Nb2C [P-3m1, #164] by rev-vdW-DF2 → heat of formation -0.53 eV per atom; vs observed: Nb2C (α, orthorhombic): formation enthalpy -191.5 kJ/mol, or -0.6616 eV/atom